Compound  Symmetry  Case  Functional  Result
Co7Mn  P4/mmm  -  GGA-PBEsol  ΔH_f 0.06 eV per atom
PbSeSnTe  P4/mmm  under an applied pressure of 3 GPa  GGA-PBE  volume 30.3 Å^3/atom